Within r2SCAN, BaCoAl4Si2 (space group P4/mmm) is found to have a quadrupole coupling size (Co) of 22.2 MHz, a highest NQR line (Co) of 4.76 MHz, a field gradient Vzz (Al) of 2.58 ×10²¹ V/m², a field gradient's asymmetry (Al) of 0.54, a quadrupole coupling size (Al) of 9.13 MHz and a highest NQR line (Al) of 2.61 MHz.